## rhombohedral bismuth telluride (R-3m, no. 166), Sn incorporated on the Bi sublattice (Sn_Bi), chemical potentials referenced to the elemental phases
rev-vdW-DF2 with HSE06 band edges results
remark: not checked against measurements
formation energy with the Fermi level at midgap: 0.04 eV
favored charge state for the Fermi level at the gap center: -1 e